Calculated properties

Compound & Symmetry & System & Theory & Remark & CBM effective mass [m0] \\
\hline
Al3PAs2 & P3m1 & +1.5% biaxial strain in the (11-20) plane & GGA-PBEsol & doubtful & 0.33 \\